Calculated properties

Formula, System, Functional, Remark, "Shortest Cu-Al distance (adsorbate Cu, surface Al) [Å]", "Shortest O-Al distance (adsorbate O, surface Al) [Å]", "Shortest C-Al distance (adsorbate C, surface Al) [Å]", Maximum O–C bond distance in the adsorbate [Å], Maximum C-C bond length within the adsorbate [Å], Maximum Cu–O bond distance in the adsorbate [Å]
Cu(hfac)2 adsorbed on Al-terminated θ-CuAl2(001) precovered with 15.9 Al per nm², "1.83 nm² cell, hfac: hexafluoroacetylacetonate", rev-vdW-DF2, it may split as it lands, 2.46, 1.79, 2.08, 1.46, 1.55, 2.19